Simulation summary

## CaIrPd (space group Imma)
r2SCAN results
electron-phonon resistivity at 300 K: 16.4 μΩ cm